Simulation summary

With r2SCAN on HSE06 geometries, we obtain for Ge<sub>Si</sub>-H<sub>i</sub> in Si (charge 0, spin 1/2, about C3v symmetry, nucleus: Si with 4 Si at 2.36 Å, 4.46 Å from the atom with the most spin, mean of 3 alike) (remark: this charge is never the stable one; probably depends on the cell's size; the isotropic part lacks core polarization) an isotropic hyperfine interaction with the ²⁹Si nucleus of -9.02 MHz and an axial spin-dipolar term b of the ²⁹Si A-tensor (A∥ = a<sub>iso</sub> + 2b) of -0.34 MHz.